Calculated properties

Q: What does PBE give for fcc Pd?
A: The bulk modulus is 170 GPa.
When Pd (Fm-3m) is measured, the bulk modulus is 182 GPa (293 K).

Q: What does PBE give for CsK3I4 (Pm-3m)?
A: The bulk modulus is 10 GPa.

Q: What does PBEsol give for Na$_{4}$HI$_{3}$ (Pm$\bar{3}$m) (remark: doubtful: the cell and its end members may not have kept one structure)?
A: The formation energy referenced to the Fm$\bar{3}$m phases of NaI and NaH is 111.8 meV atom⁻¹.

Task: estimate the PET-OMAD-S (machine-learned potential) result for L12 YPt$_{3}$ (Pm$\bar{3}$m) (+2% biaxial strain parallel to (001), zero out-of-plane strain).
Answer: lowest zone-center optical phonon frequency (negative if imaginary) 105.8 cm⁻¹

Q: What does PBEsol on HSE06 bands with spin–orbit coupling give for ZnSiN$_{2}$ (R$\bar{3}$m) (biaxial ε$_{∥}$ = -2%, (11$\bar{2}$0) plane)?
A: The electron mobility averaged over all directions at 300 K is 172.4 cm²/(V s), the mean electron mobility in the plane of strain at 300 K is 164.2 cm²/(V s), the cross-plane electron mobility (normal to the strained plane, 300 K) is 188.6 cm²/(V s), the 300 K hole mobility μ$_{p}$, avg. over crystal directions is 76.64 cm²/(V s), the μ$_{p}$ (∥ strained plane, avg., 300 K) is 89.57 cm²/(V s) and the μ$_{h}$ (300 K, perpendicular to the strained plane) is 50.77 cm²/(V s).

Q: What does PBEsol give for intermetallic Pt$_{2}$Al$_{3}$ (P$\bar{3}$m1) (biaxial ε$_{∥}$ = +3%, (0001) plane)?
A: The density of states N(E) averaged over approximately E$_{F}$ ± 0.2 eV is 0.189 states/eV per atom, the Drude ħω_p (rms average over x, y and z) is 5.440 eV, the in-plane Drude plasma frequency is 5.881 eV, the product of resistivity and electron mean free path, averaged over directions is 16.50 10⁻¹⁶ Ω m², the product of resistivity and electron mean free path in the ab plane is 14.12 10⁻¹⁶ Ω m² and the (ρλ)_c is 24.91 10⁻¹⁶ Ω m².

Q: What does PBE give for rocksalt CaSe (Fm$\bar{3}$m) (P = 2 GPa)?
A: The average volume per atom is 25.5 A^3/atom.

Q: What does PBEsol give for InAl2N3 (I-4m2)?
A: The average volume per atom is 12.0 A^3/atom.